Computed values

* trigonal Co2Al2Pb (P-3m1): PET-OMat-S (machine-learned potential) frequency of the lowest Γ-point optical mode (negative values denote imaginary frequencies) 106.7 cm^-1
* TiPt2Al (P4/mmm): DFT (r2SCAN) frequency of the lowest Γ-point optical mode (negative values denote imaginary frequencies) 81.36 cm^-1
* tetragonal LaPdAl5 (P4/mmm): DFT (r2SCAN) frequency of the lowest Γ-point optical mode (negative values denote imaginary frequencies) 120.3 cm^-1
* hexagonal RbKNaSb (P-6m2): SevenNet-l3i5 (machine-learned potential) frequency of the lowest Γ-point optical mode (negative values denote imaginary frequencies) 34.91 cm^-1
* orthorhombic Ag3CuAl2 (Amm2): SevenNet-l3i5 (machine-learned potential) frequency of the lowest Γ-point optical mode (negative values denote imaginary frequencies) 37.20 cm^-1
* tetragonal MgLa2CoAg (P4/mmm): MACE-MPA-0 (machine-learned potential) frequency of the lowest Γ-point optical mode (negative values denote imaginary frequencies) 35.81 cm^-1
* RuCo4Ni (P3m1): MACE-MPA-0 (machine-learned potential) frequency of the lowest Γ-point optical mode (negative values denote imaginary frequencies) 74.66 cm^-1
* monoclinic NaZr3O6 (Cm): SevenNet-l3i5 (machine-learned potential) frequency of the lowest Γ-point optical mode (negative values denote imaginary frequencies) 64.15 cm^-1
* tetragonal Ni2Ag3 (I4/mmm): EAM (force field) frequency of the lowest Γ-point optical mode (negative values denote imaginary frequencies) 76.96 cm^-1
* monoclinic Cd4Pd6SnPb (C2/m): PET-OMat-S (machine-learned potential) frequency of the lowest Γ-point optical mode (negative values denote imaginary frequencies) 43.44 cm^-1
* trigonal MgTiF6 (P-31c): PET-MAD-S 1.6 (machine-learned potential) frequency of the lowest Γ-point optical mode (negative values denote imaginary frequencies) 106.7 cm^-1
* tetragonal MgCu2TiO4 (I-4): MACE-MPA-0 (machine-learned potential) frequency of the lowest Γ-point optical mode (negative values denote imaginary frequencies) 56.96 cm^-1